## ZnNa2GeO4 (space group No. 7), (011) surface
r2SCAN results
remark: may be polar
surface energy σ: 0.8 J/m2

## Ba24FeSn7O40 (space group C2), (021) surface
r2SCAN results
surface energy σ: 0.6 J/m2